First-principles data

When the initial uptake of (cyclopentadienyl)tris(dimethylamido)hafnium after the inhibitor (dimethylamino)trimethylsilane (100 Pa; a full layer wherever it stays) on bare Ru(0001) as against amorphous HfO<sub>2</sub> with 6.7 × 10¹⁴ OH/cm² (partial pressure of the precursor: 10 Pa) is calculated with transition-state theory on r²SCAN+rVV10 (no better than guessing on published processes) (remark: this method missed its lab check on sticking probabilities; first steps on ideal surfaces, not a film's selectivity; one patch of a glass that a learned potential made; this approach missed its lab check on selectivity; uptake on HfO2 is rough; uptake on Ru(0001) may be too high), the log10[uptake rate on Ru(0001) / uptake rate on HfO<sub>2</sub>] at 150 °C is 12.0 and the log10[uptake rate on Ru(0001) / uptake rate on HfO<sub>2</sub>] at 250 °C is 9.8.